formula & case & functional & remark & c-axis longitudinal acoustic velocity with piezoelectric stiffening [km/s] \\
\hline
B4 AlN with 2.08% As occupancy of the anion site & stress-free, Al48N47As cell & r²SCAN & - & 10.95 \\
wurtzite ZnS containing 50 at.% magnesium relative to total cations & stress-free, one quasi-random Zn24Mg24S48 cell & r²SCAN+rVV10 & not checked against measurements & 6.25 \\